Calculations on ZrIr₂Li [P4/mmm, #123] with vdW-DF3-opt1 (remark: doubtful) yield a mean carrier speed at the Fermi energy of 4.823 10⁵ m/s.

With DFT (LDA), we obtain for HfTiRu2 [Fm-3m] (remark: doubtful) a mean carrier speed at the Fermi energy of 4.459 10⁵ m/s.